Calculations on a Ba2NdBiO6(100) slab in C2/m, No. 12 (terminated by 2 O, with NdBi beneath, from the bulk band edges) with HSE06 hybrid DFT (remark: 4f levels left out) yield an ionization potential of 6.05 eV. With HSE06 hybrid DFT, we obtain for the (0001) surface of Bi4In2S9 in P-3c1 (ending in In over 3 S, from the bulk band edges) an ionization potential of 6.60 eV. With HSE06 hybrid DFT, we obtain for a Ba3Ge2B6O16(001) slab in P-1, No. 2 (O-terminated, with Ge, O, O and O beneath, from the bulk band edges) an ionization potential of 11.05 eV. With HSE06 hybrid DFT, we obtain for a Sr5As2OS(001) slab in P4/mmm, No. 123 (SrS-terminated, with Sr beneath, from the bulk band edges) an ionization potential of 3.96 eV. With HSE06 hybrid DFT, we obtain for a pyrochlore lutetium titanate(110) slab (terminated by a half layer of LuTi, with 2 O beneath, from the bulk band edges) an ionization potential of 7.09 eV. Calculations on a Cd2GeSiAs4(001) slab in I-4, No. 82 (terminated by a half layer of CdGe, with 2 As beneath, from the bulk band edges) with r2SCAN+rVV10 yield an ionization potential of 4.86 eV. Calculations on a La3MgAlS7(11-20) slab in P63, No. 173 (La-terminated, with LaS2 beneath, from the bulk band edges) with HSE06 hybrid DFT yield an ionization potential of 4.79 eV. With r2SCAN meta-GGA, we obtain for the (110) surface of NaY(PO4)F in C2/m (ending in F over O, from the bulk band edges) an ionization potential of 7.08 eV. Calculations on an YCu2O4(111) slab in C2/c, No. 15 (O-terminated, with O and YO beneath, from the bulk band edges) with r2SCAN meta-GGA yield an ionization potential of 5.32 eV. With r2SCAN meta-GGA, we obtain for a Mg2Ti3O8(110) slab in C2/m, No. 12 (O-terminated, with O and MgTi beneath, from the bulk band edges) an ionization potential of 7.19 eV. Calculations on a Fe2Se3S(001) slab in Pm, No. 6 (Se-terminated, with Fe and S beneath, from the bulk band edges) with HSE06 hybrid DFT yield an ionization potential of 5.28 eV. With r2SCAN+U, we obtain for a Sr3YFeO6(10-11) slab in R-3c, No. 167 (terminated by a half layer of Fe, with O beneath, from the bulk band edges) an ionization potential of 4.85 eV. Calculations on the (10-10) surface of BaCaAs2 in P-6m2 (ending in Ba over 2 As, from the bulk band edges) with r2SCAN+rVV10 yield an ionization potential of 1.83 eV. Calculations on the (110) surface of BaGa2O4 in Cmc21 (ending in GaO2 over Ba, from the bulk band edges) with HSE06 hybrid DFT yield an ionization potential of 7.95 eV. With r2SCAN+U, we obtain for a nickel chromate(011) slab in Cmcm, No. 63 (terminated by 4 O, with Cr beneath, from the bulk band edges) an ionization potential of 8.11 eV. With r2SCAN meta-GGA, we obtain for the (001) surface of CoInTiS3 in P21/m (ending in S over TiS, from the bulk band edges) an ionization potential of 5.34 eV.